DFT results

When Sc2RuIr intermetallic [No. 225] is calculated with PBEsol, the average volume per atom is 16.0 Å³/atom.
We ran DD-RSH-CAM on B substituting for Ga in Sc2GaAlN4 [Pm] (1 in 4) and found that its calculated largest eigenvalue gap in the neighborhood of the Fermi level is 4.105 eV and its calculated highest occupied to lowest unoccupied eigenvalue gap is 4.105 eV.
When the (101) surface plane of MgMo4Ir5 intermetallic [No. 123] (11.0 Å film) is calculated with HSE06, the D(E) averaged from about 0.2 eV below to about 0.2 eV above EF is 0.564 states/eV per atom.
We ran HISS on the (10-10) surface plane of V2ZnN (vanadium zinc nitride) [No. 194] (7.4 Å film) and found that its D(E) averaged from about 0.2 eV below to about 0.2 eV above EF is 0.382 states/eV per atom.
We ran MS1 on AgPb2ClBr4(100) surface [No. 12] (17.8 Å film) and found that its ionization potential is 6.31 eV.
We ran r²SCANh on the Lu_La defect in double perovskite MgLa2TiO6 (1 in 8) and found that its calculated largest eigenvalue gap in the neighborhood of the Fermi level is 4.660 eV and its calculated highest occupied to lowest unoccupied eigenvalue gap is 4.660 eV.
When Ni7Li3Cu2 intermetallic [No. 25] is calculated with WC, the D(E) averaged from about 0.4 eV below to about 0.4 eV above EF is 1.014 states/eV per atom, the spin polarisation of the electronic states near the Fermi level is -36.36 % and the largest atomic spin magnetic moment is 0.442 μ_B.
When Hf2ZrCoCu2Al3(110) surface [No. 38] (5.6 Å film) is calculated with PBEsol, the surface energy per unit area is 2.39 J/m².
We ran r²SCAN on the V_Mo^0 defect (next to 2 Mo and 6 Nb) in Nb5W2Mo5 intermetallic [No. 12] (36-atom cell) and found that its D(E) averaged from about 0.4 eV below to about 0.4 eV above EF is 0.659 states/eV per atom.
When PtPd3Te8 [C2/m] is calculated with r²SCAN, the unit-cell edge length a is 10.56 Å, the lattice parameter b is 8.125 Å and the lattice constant c is 8.755 Å.
We ran HSE06 on AuCuSn2 intermetallic [No. 1] and found that its D(E) averaged from about 0.4 eV below to about 0.4 eV above EF is 0.324 states/eV per atom.
When ZrTaTiWC4 [No. 8] is calculated with PET-OMat-S (machine-learned potential), the average volume per atom is 11.2 Å³/atom.
When the (100) surface plane of Hf2RuGe2 (hafnium ruthenium germanide) [No. 127] (6.4 Å film) is calculated with r²SCAN, the surface energy per unit area is 2.05 J/m².
We ran r²SCAN on the (010) surface plane of Ca3Al2Si2 (calcium aluminum silicide) [No. 71] (8.9 Å film) (remark: doubtful) and found that its D(E) averaged from about 0.2 eV below to about 0.2 eV above EF is 0.495 states/eV per atom.
When the (110) surface of CoV [Pm-3m] (12.1 Å film) is calculated with r²SCAN (remark: doubtful), the magnetic moment per atom is 0.57 μB per atom.
We ran PBEsol on BaMgAg intermetallic [No. 139] and found that its lowest optical phonon frequency at Γ (imaginary shown as negative) is 55.12 1/cm.
When LaLuO2Te [No. 107] is calculated with PBEsol, the calculated band gap is 1.44 eV.
We ran HSE06 on the (11-20) surface plane of Mg3N2 (magnesium nitride) [No. 167] (5.4 Å film) and found that its electron affinity is 2.20 eV.
When ordered AgIn0.5Ga0.5SeTe(100) surface [No. 5] (12.5 Å film) is calculated with r²SCAN+D4, the ionization potential is 5.53 eV.
When the (110) surface plane of V8Au intermetallic [No. 139] (12.5 Å film) is calculated with HSE06, the D(E) averaged from about 0.2 eV below to about 0.2 eV above EF is 0.783 states/eV per atom.
When Co substituting for Zn (site 2 of 3) in Sr2AuZn4Sn3 [C222] (1 in 12) is calculated with r²SCAN+rVV10, the substitution energy is 0.63 eV.
We ran r²SCAN on a (110)-oriented film of NiCu4 intermetallic (about 8 Å thick ({210} on the underlying cubic axes), with Ir for the outermost Cu) and found that its D(E) averaged from about 0.2 eV below to about 0.2 eV above EF is 0.824 states/eV per atom, its spin polarisation of the electronic states near the Fermi level is -52.87 % and its largest atomic spin magnetic moment is 0.934 μ_B.
When a sheet of Pt5Se9Te [Cm] (2 layers) is calculated with rVV10, the calculated band gap is 0.21 eV.
We ran MS0 on ordered In0.4Ga0.2Al0.4Sb(100) surface [No. 119] (8.9 Å film) and found that its electron affinity is 4.00 eV.
When ordered Ga0.6Al0.4P0.2Sb0.8(11-20) surface [No. 160] (4.2 Å film) is calculated with PBEsol, the ionization potential is 5.12 eV.
When the C_i^0 defect in RhCu7 intermetallic [No. 225] (32-atom cell, Rh-rich) is calculated with PET-OMat-S (machine-learned potential), the E_form is 1.55 eV.
When the (101) surface plane of V6Ga2C (vanadium gallium carbide) [No. 139] (4.4 Å film) is calculated with PBEsol, the electron work function is 4.24 eV.
When ordered In0.75Ga0.25As0.25Sb0.75(11-20) surface [No. 160] (11.2 Å film) is calculated with HSE06, the calculated direct band gap is 1.018 eV.
We ran SevenNet-0 (machine-learned potential) on a neutral Hf vacancy (13-fold site) in Co2Hf3Si4 [C2/m] (27-atom cell, from the pure elements) and found that its E_form is 3.15 eV.
When a two-dimensional (2D) nanosheet of VSe2 (vanadium selenide) [No. 64] (1 layer) is calculated with HSE06+D3(BJ), the largest atomic spin magnetic moment is 1.358 μ_B.
We ran r²SCAN+rVV10 on Te substituting for Si in chalcopyrite MgSiAs2 [I-42d] (1 in 8) and found that its substitution energy is 2.47 eV.
We ran HSE06 on the (001) surface plane of TaPt2 intermetallic [No. 63] (4.7 Å film) and found that its electron work function is 4.75 eV.